First-principles data

[one-shot HSE06 on r2SCAN+rVV10 orbitals and geometries] vacuum-separated ZrO2 (111) slab containing 2 cation layers and constructed from the monoclinic structure (space group P21/c), with 4 H2O taken up on each face per 49 Å² cell (remark: not checked against measurements): E − E_ref (ref.: bulk monoclinic P21/c with isolated H2O at 0 K) = -55.3 meV per cation
[rev-vdW-DF2] HfO2(-111) (monoclinic, clean surface), ordered monolayer of the sulfonic acid C18H38O3S (R-SO3H → RSO3* + H*, R = octadecyl, H* on a surface anion), 2.29 molecules per nm², 1 per cell: number of gauche dihedrals in the tail chains = 0 per cell, mean count of surface attachment bonds = 2 per molecule, mean d(O_mol–Hf_surf) = 2.21 angstrom
[HSE06 on r2SCAN geometries] Ga2O3 (amorphous), Ga atom (neighbours O at 1.84, 1.84, 1.86 and 1.90 Å; nearest metal Ga at 3.16 Å; 4.13 Å from the defect) at an O vacancy (charge +1; the missing O was bonded to 4 Ga; nearest metals Ga at 1.7 Å, Ga at 2.1 Å, Ga at 2.2 Å, Ga at 2.3 Å and Ga at 3.3 Å) (remark: not checked against measurements; a learned potential made the glass; this method's Ga and In couplings were 30 to 70% too small in two measured radicals; the isotropic part lacks core polarization; this form is never the stable one in HSE06): isotropic component of the ⁶⁹Ga hyperfine coupling tensor = 104 MHz, gallium-69 principal hyperfine value of least magnitude = 100 MHz, ⁶⁹Ga hyperfine principal value (intermediate in magnitude) = 100 MHz, largest-magnitude principal component of the gallium-69 hyperfine interaction = 111 MHz
[scalar-relativistic ωB97M-V] isolated neutral H–Ag atom pair, lowest electronic state found, head-on collision, by centre-of-mass energy (remark: not checked against measurements): distance of closest approach at 1000 eV = 0.1944 angstrom, distance of closest approach at 3000 eV = 0.1044 angstrom
[HSE06] an O vacancy in a stack of amorphous HfO2 between Ru(0001) electrodes, 5.2 Å from the electrode's outer plane at interface 2, in the amorphous HfO2, at a site bonded to 3 Hf, 10.5×10¹³ per cm² (remark: one site in one model; run without spin): charge state at the electrode Fermi level = 2 e, electrons donated by the defect to the electrode (Bader) = 0.80, minimum Hf-Hf distance across the vacant site = 3.43 angstrom
[transition-state theory on optB88-vdW//r2SCAN+rVV10 (no better than guessing on published processes)] bare C54-TiSi2(001) vs. a-HfO2 (6.7 OH/nm²), initial uptake of tetrakis(dimethylamido)hafnium after the inhibitor pyridine (100 Pa; a full layer wherever it stays), precursor at 10 Pa (remark: r2SCAN+rVV10 missed its lab check on sticking probabilities; first steps on ideal surfaces, not a film's selectivity; one patch of a glass that a learned potential made; the slab has a lower form; this approach missed its lab check on selectivity; uptake on TiSi2(001) is rough): log₁₀ of the uptake selectivity ratio, TiSi2(001) over HfO2, at 150 °C = -29.3, log₁₀ of the uptake selectivity ratio, TiSi2(001) over HfO2, at 250 °C = -25.8, log₁₀ of the uptake selectivity ratio, TiSi2(001) over HfO2, at 350 °C = -23.4
[ωB97M-V//r2SCAN+rVV10 with a CCSD(T) cluster correction] non-crystalline SiO2 with 4.1 surface OH per nm², reaction O-Si(nPr)Cl2* + H2O → O-Si(nPr)Cl(OH)* + HCl (co-reactant's ligand exchange; following O-H* + Si(nPr)Cl3 → O-Si(nPr)Cl2* + HCl; the grafted Si is bonded to one O of the surface), 1.45 nm² cell (remark: not checked against measurements; one patch of a glass that a learned potential made): adsorption energy prior to reaction, negative for binding = -0.51 eV, reaction energy from separated reactants to separated products = -0.20 eV, reaction energy excluding product desorption (separated reactants to adsorbed products) = -0.37 eV, desorption energy of the gaseous product = 0.18 eV
[a collision-limit estimate on ωB97M(2)//PBE0-D3(BJ)] the gas-phase reaction ScCp2(NEt2) → ScCp2 + NEt2 (remark: not checked against measurements): log₁₀ of the upper-bound high-pressure-limit rate coefficient in s⁻¹ at 200 °C = -14.6, log₁₀ of the upper-bound high-pressure-limit rate coefficient in s⁻¹ at 300 °C = -8.4, log₁₀ of the upper-bound high-pressure-limit rate coefficient in s⁻¹ at 400 °C = -4.1